Computed values

Calculations on ZnHg3Te4 (Pmn21, No. 31) with PET-MAD-S 1.6 (machine-learned potential) yield a G_Hill of 15.66 GPa, a Young's modulus (Voigt–Reuss–Hill average) of 41.69 GPa, a maximum zone-centre vibrational frequency of the computational cell of 173.3 cm⁻¹, a νH of 0.332, a longitudinal sound velocity vl (polycrystalline) of 2.922 km s⁻¹ and a polycrystalline transverse sound velocity of 1.467 km s⁻¹.

Calculations on Zr4V4RuNi3 (Amm2, No. 38) with r²SCAN yield a D(E) averaged from about 0.4 eV below to about 0.4 eV above EF of 1.054 states/eV per atom.

Calculations on neutral antisite silver on the lanthanum sublattice (Ag_La) in La2Rh4AgAs3 (P-4m2, No. 115) (30-atom cell, from the pure elements) with r2SCAN+SOC (remark: doubtful: it includes the strain energy of another functional's geometry) yield an E_form of 3.27 eV.

Calculations on the CoNi5(001) surface (P2/m, No. 10) (6.0 Å film) with PBEsol yield a surface energy of 2.23 J/m2.

With HSE06, we obtain for the (101) surface of Ta5Mn4Fe (P4/mmm) (8.9 Å film) a net spin moment of 0.64 μ_B/atom.

Calculations on Al substituting for Ir in Cr3Ir (Pm-3n) (1 in 8) with HSE06 yield a substitution energy E_sub of -0.61 eV.

Calculations on a neutral Sn-on-Ir antisite (4-fold site) in BaIr2GaSn (P4/nmm) (30-atom cell, from the pure elements) with HSE06 (remark: doubtful: it includes the strain energy of another functional's geometry) yield an E_form of 1.32 eV.

With HSE06, we obtain for the (110) surface of TaAu4 (I4/mmm) (4.1 Å film) a vacuum work function of 4.88 eV.

With r2SCAN+D4, we obtain for neutral antisite aluminum on the phosphorus sublattice (Al_P) (next to 4 Al) in GaAl3P2As2 (P3m1, No. 156) (32-atom cell, from the pure elements) (remark: doubtful) an E_form of 4.42 eV.

Calculations on the (100) surface of CrIr2Rh (I4/mmm) (3.8 Å film) with r²SCAN (remark: doubtful) yield a D(E) averaged from about 0.2 eV below to about 0.2 eV above EF of 1.236 states/eV per atom, a spin polarization near the Fermi level of 32.31 % and a maximum site-projected spin moment of 2.260 μB.

With HSE06, we obtain for a hydrogen atom occupying an oxygen lattice site (H_O) in scheelite-type yttrium orthovanadate (I41/a, No. 88) (12.5% H) an a of 5.051 angstrom, a c-axis lattice parameter of 11.12 angstrom, an average nearest-neighbor distance at the doped site of 1.744 angstrom and a relative change in mean atomic volume of 0.525 %.

With EV93, we obtain for the CaVAs2O8(100) surface (C2/m, No. 12) (12.0 Å film) a maximum site-projected spin moment of 0.172 μB.